Within transition-state theory on rev-vdW-DF2//r²SCAN+rVV10, SnCl4 adsorbed on SiOCH, modeled as methylated amorphous SiO2 with 2.8 Si-CH3 and 1.4 OH per nm² (1.45 nm² cell, gas at 10 Pa) (remark: not checked against measurements; one patch of a glass that a learned potential made; the slab may have a lower form) is found to have a log10 θ_eq of the intact molecule at 250 °C, neglecting reactions of -9.5.